Computed values

formula  system  theory  remark  result
hydroxylated α-cristobalite SiO2(101) (single silanols, 4.9 OH/nm²)  reaction O-SiH(NMe2)(OH)* + H2O → O-SiH(OH)2* + HNMe2 (co-reactant's ligand exchange; following O-H* + SiH(NMe2)3 → O-SiH(NMe2)2* + HNMe2 and then O-SiH(NMe2)2* + H2O → O-SiH(NMe2)(OH)* + HNMe2; the grafted Si is bonded to one O of the surface), cell area 1.63 nm²  HSE06-D3(BJ)//r²SCAN+rVV10  r2SCAN+rVV10 missed its lab check on barriers; a higher saddle may lie on the way; the by-product is still bonded  reverse barrier (from the adsorbed products) 0.25 eV
Si0.5Ge0.5(100) (2×1) reconstruction with one F on each atom of the dimers  etch step (*Ge)(*Si)(*SiF)GeF + F(g) → (*Ge)(*Si)GeF2 + *SiF• (F• breaking the Ge-Si dimer bond, from the Ge side), at a site where one Ge atom starts bonded to F at 1.74, Si at 2.40, Si at 2.47, Ge at 2.44 Å, 1.22 nm² cell  HSE06-D3(BJ)//r²SCAN+rVV10 with a ωB97M-V cluster correction  r2SCAN+rVV10 missed its lab check on barriers; a barrierless path may exist; a lower path may exist; any barrier to the etchant's arrival is left out; its electronic state is in doubt; one random arrangement of the alloy; semilocal DFT tends to lower or remove radicals' barriers; the saddle covers only a later part of the step; the saddle covers only part of the step  reverse barrier 0.63 eV
near-interface Si dangling bond with three O back-bonds at SiO2/Si-strained Si0.75Ge0.25(110)  4.3 Å into the amorphous SiO2 from interface 2, total charge 0, reaction: Si-H + HF → Si-F + H2  HISS  one path at one site in one model; the products have a lower arrangement; not checked against measurements  reverse barrier 2.64 eV; reaction energy (final less initial state) -0.82 eV
aminated monoclinic HfO2(001) with bridging NH2 at 3.8 per nm² and bridging OH at 3.8 per nm²  etch step *Hf + *OH + HF(g) + H2O(g) → *Hf-F + H2O(g) + H2O(g) (HF turning OH into H2O, with H2O as the proton's relay), 1.06 nm² supercell  RPBE//r²SCAN+rVV10  not checked against measurements; a barrierless path may exist; other bonds change too; the path doesn't form the gaseous product; the surface is metastable, as it has a lower form  reverse barrier (from the adsorbed products) 0.87 eV